Calculated properties

When the (010) intermetallic Ca<sub>2</sub>GaAl<sub>2</sub> surface in C2/m, #12 (6.7 Å thick) is calculated with DFT (LDA) (remark: doubtful: it includes the strain energy of another functional's geometry), the surface energy is 0.99 J/m².
We ran HSEsol on a neutral Sb vacancy defect (VSb) (8-fold site) in rubidium magnesium antimonide RbMg<sub>4</sub>Sb<sub>3</sub> in R-3m, #166 (periodic cell with 32 atoms) and found that its maximum local spin moment is 0.021 μB.
When the (10-10) intermetallic Y<sub>3</sub>PtPd<sub>2</sub>In<sub>3</sub> surface in P-62m, #189 (6.6 Å thick) is calculated with MACE-MPA-0 (machine-learned potential), the surface energy is 1.12 J/m².
When the (110) intermetallic TaW<sub>4</sub>Mo<sub>5</sub> surface in P4/mmm, #123 (8.9 Å thick) is calculated with DFT-r2SCAN, the surface energy is 3.20 J/m².
When a neutral Ga-on-Ge antisite defect (GaGe) in lanthanum gallium germanide La<sub>3</sub>Ga<sub>3</sub>Ge in Imm2, #44 (pure-element reservoirs, 35-atom supercell) is calculated with DFT-PBEsol, the E<sub>f</sub> is 0.44 eV.
When SeSn<sub>4</sub>Te<sub>7</sub>Zn<sub>4</sub> in Cm, #8 is calculated with DFT (LDA), the computed E<sub>g</sub> is 0.00 eV.
We ran HSE06@PBE on a (010) slab of indium aluminum antimonide In<sub>2</sub>AlSb<sub>3</sub> in Imm2, #44 (6.8 Å thick) and found that its computed E<sub>g</sub> is 0.74 eV.
When the (110) intermetallic Pt<sub>4</sub>Au<sub>5</sub> surface in I4/mmm, #139 (12.1 Å thick) is calculated with SevenNet-l3i5 (machine-learned potential), the surface energy is 1.33 J/m².
When the (100) intermetallic SrRh<sub>2</sub>Sn<sub>2</sub> surface in I4/mmm, #139 (8.8 Å thick) is calculated with PBEsol+SOC, the electron work function is 3.89 eV.
When the lanthanum yttrium antimonide La<sub>2</sub>YSb<sub>2</sub> in P4/mbm, #127 is calculated with DFT-HSE06 (remark: doubtful: it includes the strain energy of another functional's geometry), the formation energy per atom is -1.24 eV per atom.
We ran DFT-r2SCAN on Sn substituting for Zn in SrAu3Zn2 in P6/mmm (1 in 12) and found that its N(E) within ~0.4 eV of E<sub>F</sub> is 0.376 states/eV per atom.
When the (001) surface of TlNiO3 in Pnma (10.4 Å film) is calculated with DFT-PBEsol, the N(E) within ~0.2 eV of E<sub>F</sub> is 0.322 states/eV per atom, the spin polarization near the Fermi level is -17.38 % and the maximum local spin moment is 0.526 μB.
We ran HSE12s on the (100) surface of Na2Fe2OSe2 in I4/mmm (6.0 Å film) and found that its magnetization M is 1.10 Bohr magnetons per atom.
When an atomically thin sheet of Ga<sub>2</sub>SSe in R3m, #160 (1 monolayer) is calculated with PET-OMAD-S (machine-learned potential) (remark: doubtful: it includes the strain energy of another functional's geometry), the formation energy per atom is -0.59 eV per atom.
We ran DFT-PBEsol on In substituting for Al in Ca2Rh3Al in R-3m (1 in 4) and found that its substitution energy E<sub>sub</sub> is 0.81 eV.
When a (101) slab of titanium aluminum antimonide Ti<sub>5</sub>AlSb<sub>2</sub> in I4/mcm, #140 (6.9 Å thick) is calculated with BEEF-vdW, the electron work function is 3.97 eV.
We ran r²SCAN+D3(BJ) on a (001) slab of tantalum iridium silicide TaIrSi in Pnma, #62 (3.6 Å thick) and found that its electron work function is 4.23 eV.
When LaOPTi in P4/nmm, #129 is calculated with DFT-PBEsol, the N(E) within ~0.4 eV of E<sub>F</sub> is 0.508 states/eV per atom.
We ran DFT-r2SCAN on intermetallic Pt<sub>12</sub>NbAl<sub>17</sub> in P-31m, #162 and found that its N(E) within ~0.4 eV of E<sub>F</sub> is 0.240 states/eV per atom.
We ran DFT-r2SCAN on W substituting for Zr (site 3 of 3) in HfZr5P6 in C2/m (1 in 15) and found that its unit-cell parameter a is 6.445 Å, its b is 11.18 Å, its unit cell dimension c is 6.445 Å, its ⟨d⟩ from the doped site to its 6 NNs is 2.568 Å and its ΔV/V (per-atom volumes) is -0.918 %.
When a neutral Ru-on-Yb antisite defect (RuYb) in ytterbium ruthenium phosphide YbRu<sub>2</sub>P<sub>2</sub> in I4/mmm, #139 (periodic cell with 25 atoms) is calculated with DFT-r2SCAN (remark: doubtful: the average over energy may be far from the value at the Fermi level itself, and can even change the other way), the N(E) within ~0.4 eV of E<sub>F</sub> is 1.663 states/eV per atom.
We ran DFT-PBEsol on the barium palladium telluride Ba<sub>2</sub>PdTe in Imma, #74 and found that its formation energy per atom is -0.98 eV per atom.
We ran DFT-PBEsol on a neutral Mn-on-Co antisite defect (MnCo) (next to 4 B, 7 Co and 4 Mn) in manganese cobalt boride MnCo<sub>3</sub>B<sub>2</sub> in Fmm2, #42 (pure-element reservoirs, 36-atom supercell) and found that its E<sub>f</sub> is -0.15 eV.
When Ti substituting for Sc in ScCuZrSe4 in Imma (1 in 4) is calculated with HSEsol, the computed HOMO-LUMO energy gap ΔE<sub>HL</sub> is 0.000 eV.
When Cd replacing Ga (CdGa) in intermetallic SrAu<sub>2</sub>ZnGa in I-4m2, #119 (on 1 of 5 sublattice sites) is calculated with DFT-PBEsol, the N(E) within ~0.4 eV of E<sub>F</sub> is 0.455 states/eV per atom.
We ran DFT-r2SCAN on intermetallic Mg<sub>2</sub>Au<sub>9</sub> in C2/m, #12 and found that its shortest interatomic distance is 2.858 Å.
We ran HSE06+D3 on a sheet of Bi2S2Te in R3m (2 layers) and found that its computed E<sub>g</sub> is 0.75 eV.
We ran DFT (LDA) on a neutral Ni vacancy defect (Va<sub>Ni</sub>) (8-fold site) in vanadium nickel telluride VNi<sub>2</sub>Te<sub>3</sub> in P2<sub>1</sub>/m, #11 (pure-element reservoirs, 24-atom supercell) (remark: doubtful: it includes the strain energy of another functional's geometry) and found that its E<sub>f</sub> is 0.68 eV.
When an atomically thin sheet of tin platinum oxide SnPtO<sub>4</sub> in C2/m, #12 (1 monolayer) is calculated with HSE06+D3, the cleavage energy is 0.38 J/m².
We ran r²SCAN+SOC on intermetallic TiTaMoIr in F-43m, #216 and found that its volume per atom is 15.7 Å³/atom.
We ran vdW-DF3-opt1 on CaMgCu in P-62m (remark: doubtful: it includes the strain energy of another functional's geometry) and found that its formation energy per atom is -0.15 eV per atom.
When the (100) surface of Zr2FeSi2 in P4/mbm (12.3 Å film) is calculated with PET-OMat-S (machine-learned potential), the surface energy is 2.10 J/m².